Computed values

Crystal & Space group & Case & Functional & Theoretical E_g [eV] \\
\hline
(10-11)-oriented rhombohedral Ti2Pd2Sn surface & R-3m & slab thickness = 11.1 Å & MS0 & 0.00 \\
PrMnSi & P4/nmm & - & HISS & 0.00 \\
(001)-oriented monoclinic Sc5Co2 surface & C2/c & slab thickness = 15.8 Å & SOGGA & 0.00 \\
Cu2CdGeSTe3 & Cm & - & HSE06 & 0.84 \\
TiNb2Mo5 & I4/mmm & - & r2SCAN+rVV10 & 0.00 \\
monoclinic ordered Sn0.5Ge0.5S0.5Te0.5 & Pm & ultrathin sheet, number of layers: 1 & HSE06 & 0.72 \\
(100)-oriented monoclinic Au3Ag8 surface & C2/m & slab thickness = 13.1 Å & AM05 & 0.00 \\
(0001)-oriented rhombohedral NiCu2Sn4 surface & R-3m & slab thickness = 8.8 Å & r²SCAN & 0.00 \\